r2SCAN gives a (100) film of Au2Ag12In5 (about 13 Å thick (on the ordered crystal's own axes), with Sn for the outermost In) a mean density of states in a window of roughly ±0.2 eV centred on EF of 0.325 states/eV per atom. PET-OMat-S (machine-learned potential) gives a neutral Al vacancy (next to 4 Sb) in Al5AsSb4 in I-4, #82 (relative to the pure elements, supercell of 40 atoms) an E_f of 2.53 eV. HSE06 gives VCoNi2Si5(100) surface in Imm2, #44 (7.6 Å thick film) a mean density of states in a window of roughly ±0.2 eV centred on EF of 0.286 states/eV per atom. r2SCAN gives a neutral Hf vacancy in HfZrAsP in P-6m2, #187 (relative to the pure elements, supercell of 32 atoms) an E_f of 3.32 eV. BEEF-vdW predicts that ZrMn6AlIn3Sn2 in P-6m2, #187 has a net spin moment of 1.22 μB per atom. PBEsol predicts that TaRh2Al(100) surface in I4/mmm, #139 (10.1 Å thick film) has a surface energy of 2.55 J/m^2. HSE06 predicts that RbYTlInI6 in R3 has a mean atomic volume of 49.6 Å^3/atom. r2SCAN predicts that Zr3NbN4(11-20) surface in R-3m, #166 (8.0 Å thick film) has a work function φ of 3.02 eV. SevenNet-0 (machine-learned potential) predicts that La2Sc2O4SeS in Amm2 has an ω_max(Γ) of the simulation cell of 597.1 cm-1. HSE06 predicts that Ca4SnGeTe6 in C2/m, #12 has a compression modulus of 42 GPa. HSE06 predicts that Rh3GeBi2(100) surface in Cmc21, #36 (11.6 Å thick film) has a computed bandgap of 0.00 eV. PET-OMat-S (machine-learned potential) gives Zr5NbC6 in C2/m, #12 a lowest zone-centre optic mode frequency (negative when imaginary) of 167.6 cm-1. TM gives Sc substituting for Y in Y4PdGa12 in Im-3m (12.5% Sc) (remark: doubtful) a mean density of states in a window of roughly ±0.4 eV centred on EF of 0.258 states/eV per atom. r2SCAN+SOC gives LaYS3(001) surface in P21/m, #11 (15.6 Å thick film) a computed minimum vertical band gap of 1.555 eV. PBEsol predicts that the (001) surface of Ag3Cu in P4/nmm (15.3 Å film) has a work function φ of 4.33 eV. HSE06 gives RuN2 in Pnnm, #58 a mean density of states in a window of roughly ±0.4 eV centred on EF of 0.247 states/eV per atom. PBEsol gives a neutral Ga vacancy in RuGa in P4/mmm, #123 (Ga-rich chemical potentials, 32 atoms per supercell, biaxial ε∥ = -1.5% in (001)) an E_f of 3.23 eV. MN15-L predicts that 4H-NbSe2 has a mean density of states in a window of roughly ±0.4 eV centred on EF of 0.726 states/eV per atom. SCAN+rVV10 gives the (100) surface of SrMg2PtSi in I4mm (6.6 Å film) (remark: doubtful: it includes the strain energy of another functional's geometry) a surface energy of 1.23 J/m^2. PBEsol predicts that the (100) surface of InCu3Au4Sn4 in C2/m (13.2 Å film) has a mean density of states in a window of roughly ±0.2 eV centred on EF of 0.367 states/eV per atom. HSE06 gives Cr substituting for Mo (site 1 of 3) in WMo3S6Te2 in P3m1 (1 in 9) a computed maximum bandgap in the neighbourhood of the Fermi energy of 0.486 eV and a computed occupied-unoccupied gap of 0.486 eV. r2SCAN gives a Zn substitutional on Nb in A15 Nb3Al (1 out of 24) a mean density of states in a window of roughly ±0.4 eV centred on EF of 0.979 states/eV per atom. PBEsol gives Ti2NbZn3(110) surface in P4/mmm, #123 (4.0 Å thick film) a surface energy of 1.95 J/m^2. AM05 predicts that Ta4InC3 in P63/mmc (remark: doubtful: it includes the strain energy of another functional's geometry) has a formation enthalpy of -0.63 eV atom⁻¹. HSE06 predicts that the (110) surface of ZrNiCuAl in F-43m (8.6 Å film) has a computed bandgap of 0.00 eV. HSE06 gives a Si substitutional on Ga in Zr2Pt2GaAl in P-6m2, #187 (1 out of 6) a substitution energy of -0.21 eV. r2SCANh gives HgGa2Se2Te2 in C2 a computed bandgap of 1.54 eV. PBEsol predicts that a Fe substitutional on Ni in PtNiCuAl in Pmmm, #47 (1 out of 8) has a cell length a of 3.536 Å, a b-axis length of 3.744 Å, a lattice parameter c of 3.778 Å, an average distance from the dopant site to its 12 nearest neighbors of 2.623 Å and a ΔV_atom/V_atom of 0.409 %. HSE06 gives GaAlPSb in Pm, #6 a computed maximum bandgap in the neighbourhood of the Fermi energy of 1.028 eV and a computed occupied-unoccupied gap of 1.028 eV. r2SCAN gives a Li substitutional on Cu (next to 4 Al and 4 Cu) in β1-Cu3Al in Fm-3m, #225 (16.7% Li doping) a cell length a of 5.799 Å, an average distance from the dopant site to its 8 nearest neighbors of 2.519 Å and a ΔV_atom/V_atom of 0.911 %. r2SCAN+D3(BJ)-ATM predicts that a neutral Sn-on-Sb antisite in a sheet of SnBiSbTe4 (28-atom cell) has a net magnetic moment of the simulation cell (spin only) of 1 μB and a maximum atom-resolved spin moment of 0.114 μB. PBEsol predicts that an Ag substitutional on Cu in Co4Cu in P-6m2, #187 (25% Ag doping) has a mean density of states in a window of roughly ±0.4 eV centred on EF of 0.942 states/eV per atom, a spin polarization ratio near the Fermi energy of -50.64 %, a net magnetic moment of the simulation cell (spin only) of 25.08 μB and a maximum atom-resolved spin moment of 1.643 μB.